* 2H-tungsten(IV) telluride in P6_3/mmc, 2D sheet, 2-layer-thick film: r2SCAN+rVV10 mean electron mass 0.30 m_e
* BiSbSe2Te in C2/m, sheet, 2 layers: PBE+D3(BJ) mean electron mass 0.10 m_e
* cubic ordered Al0.25Ga0.75F3 in Im-3m: PBE+D3(BJ) mean electron mass 0.48 m_e
* monoclinic Zr3S4Se2 in C2/m, 2D sheet, 1L: DFT-LDA (remark: doubtful) mean electron mass 0.40 m_e
* BeGeAsP in I212121: GGA-PBEsol mean electron mass 0.34 m_e
* Cs3BiSbBr9 in P3m1: GGA-PBE mean electron mass 0.44 m_e
* monoclinic SrHfNb2O8 in Cm: GGA-PBE (remark: doubtful) mean electron mass 1.50 m_e
* InGaSSe in R3m: PBE+D3(BJ) mean electron mass 0.12 m_e
* ScGaAlInO6 in R3: DFT-LDA mean electron mass 0.37 m_e
* tetragonal BaSrHf2O6 in I-42m: GGA-PBE mean electron mass 0.63 m_e
* PbSeO3 in P21/m: rVV10 mean electron mass 0.48 m_e
* rhombohedral Be3ZnS2Te2 in R3m: GGA-PBE mean electron mass 0.26 m_e
* monoclinic W3S5Se in Cm: PBE+D3(BJ) (remark: doubtful) mean electron mass 0.52 m_e
* 1T-hafnium(IV) sulfide, 2D sheet, 1L: PBE+D3(BJ) mean electron mass 0.42 m_e
* MgCd4HgSe6 in Cm: LAK mean electron mass 0.13 m_e
* natrite (disodium carbonate): GGA-PBE mean electron mass 0.62 m_e
* alpha-mercury(I) molybdate: DFT-LDA mean electron mass 0.60 m_e
* orthorhombic Sc3BiO4Se2 in Amm2: r2SCAN meta-GGA mean electron mass 0.78 m_e
* triclinic Ge4HfSn2SiO16 in P1: RPBE mean electron mass 0.61 m_e
* monoclinic Li4GeSiS6 in Cm: GGA-PBE mean electron mass 0.81 m_e
* triclinic Zn4Si3GeN8 in P1: PBE+D3(BJ) mean electron mass 0.31 m_e
* monoclinic aluminum trichloride in C2/m, 2D sheet, 1L: r2SCAN+D3(BJ) mean electron mass 1.33 m_e
* matlockite-type SrFCl: GGA-PBE mean electron mass 0.58 m_e
* monoclinic Li4SiGeO6 in Cm: GGA-PBE mean electron mass 0.58 m_e
* tetragonal Sb2O2BrI in P4mm, 2D sheet, 1L: DFT-LDA mean electron mass 0.22 m_e
* hexagonal CsRbZn2Br6 in P-6m2: RPBE mean electron mass 0.36 m_e
* monoclinic Sr2HfZrO6 in C2/m: GGA-PBE mean electron mass 0.62 m_e
* orthorhombic HfSnSi2O8 in Fmm2: TPSS mean electron mass 1.09 m_e
* monoclinic YScIn2N4 in C2/m: GGA-PBE mean electron mass 0.19 m_e
* rhombohedral indium(II) telluride in R3m, 2D sheet, 2-layer-thick film: vdW-DF mean electron mass 0.13 m_e
* monoclinic ordered Sn0.25Ge0.75F2 in C2: GGA-PBEsol mean electron mass 0.86 m_e
* AlInGa2S6 in R3: DFT-LDA mean electron mass 0.12 m_e